Task: estimate the HISS result for tetragonal Nb8Au [No. 139].
Answer: calculated Eg 0.0 eV